First-principles data

formula & case & method & result \\
\hline
gaseous [CuF]2 & name: copper monofluoride dimer & ωB97M-V//ωB97X-D3(BJ) & Cu(3d) character of the hole left by vertical ionisation 65 %; Cu(4s) character of the hole left by vertical ionisation 19 %; F(2p) character of the hole left by vertical ionisation 12 %; ionized-orbital character not attributable to occupied free-atom shells (vertical ionization) 4 %; RMS radius of the vertically ionized orbital 1.3 Å \\
gaseous CuCl(py) & name: chloro(pyridine)copper & ωB97M-V//ωB97X-D3(BJ) & Cu(3d) character of the hole left by vertical ionisation 51 %; Cl(3p) character of the hole left by vertical ionisation 45 %; RMS radius of the vertically ionized orbital 1.6 Å \\
gaseous Cu(hfac) & name: (hexafluoroacetylacetonato)copper & ωB97M-V//ωB97X-D3(BJ) & Cu(3d) character of the hole left by vertical ionisation 56 %; O(2p) character of the hole left by vertical ionisation 34 %; C(2p) character of the hole left by vertical ionisation 4 %; RMS radius of the vertically ionized orbital 1.6 Å \\
gaseous CuF & name: copper monofluoride & ωB97M-V//ωB97X-D3(BJ) & Cu(3d) character of the hole left by vertical ionisation 58 %; F(2p) character of the hole left by vertical ionisation 25 %; Cu(4s) character of the hole left by vertical ionisation 14 %; RMS radius of the vertically ionized orbital 1.1 Å \\